First-principles data

When Ir(MeCp)(cod) adsorbed on Ir(100) (cod: 1,5-cyclooctadiene) is calculated with rev-vdW-DF2, the shortest interfacial C–Ir bond, adsorbate C to surface Ir is 2.16 Å, the maximum Ir-C bond length within the adsorbate is 2.46 Å and the maximum C-C bond length within the adsorbate is 1.54 Å.